Calculated properties

Ti at the Σ9 (114)[1-10] symmetric tilt grain boundary in bcc Mo, substituting for Mo, 2.37 solute atoms per nm²
functional: r2SCAN + Landauer transport
remark: this method missed its lab check on pure metals' clean boundaries; may not be converged
change in specific resistance relative to the clean grain boundary: -0.022 fΩ m²
resistance-area product: 0.869 fΩ m²
mean reflection coefficient for electrons: 51.6 %
conductance per area from the Landauer formula: 0.5943 ×10¹⁵ S/m²

interstitial C at the asymmetric 35.4° grain boundary (1 -4 1)/(-11 -4 5) (Σ27) in fcc Cu, site ranked 35 of 65 from the most stable by a learned potential, 1.23 solute atoms per nm²
functional: r2SCAN + Landauer transport
remark: this method missed its lab check on pure metals' clean boundaries
change in specific resistance relative to the clean grain boundary: 0.147 fΩ m²
resistance-area product: 0.314 fΩ m²
mean reflection coefficient for electrons: 26.2 %
conductance per area from the Landauer formula: 0.8343 ×10¹⁵ S/m²

Co-decorated (10-11)[1-210] symmetric tilt grain boundary in hcp Ru, substitutional at Ru site, 2.53 solute atoms/nm²
functional: LDA + Landauer transport
remark: the same calculation in r2SCAN missed its lab check on pure metals' clean boundaries; what a magnetic solute adds depends strongly on the functional; the functionals differ on the solute's moment; may not be converged; its magnetic state is unsure
change in specific resistance relative to the clean grain boundary: 0.035 fΩ m²
resistance-area product: 0.318 fΩ m²
mean reflection coefficient for electrons: 34.0 %
conductance per area from the Landauer formula: 1.071 ×10¹⁵ S/m²